Simulation summary

crystal	space group	case	theory	depth of the valence band maximum below the vacuum level in semilocal DFT [eV]	EA (semi-local DFT) [eV]
TlBiO3	Pna21	(110) surface	r²SCAN+rVV10	5.69	4.02